Computed values

r²SCAN+rVV10//rev-vdW-DF2 predicts that the reaction 3/2 Rh(s) + O3(g) → 3/2 RhO2(s) (remark: not checked against measurements) has a ΔE$_{elec}$ of reaction of -6.35 eV, a ΔG at 200 °C with each gas at 1 bar of -5.22 eV, a ΔG at 300 °C with each gas at 1 bar of -5.01 eV and a ΔG at 400 °C with each gas at 1 bar of -4.79 eV.
r²SCAN+rVV10//rev-vdW-DF2 gives *CH$_{2}$OH → *CHOH + *H over Ru(0001) (remark: not checked against measurements) a surface reaction energy ΔE, each adsorbate in its own cell of -0.28 eV.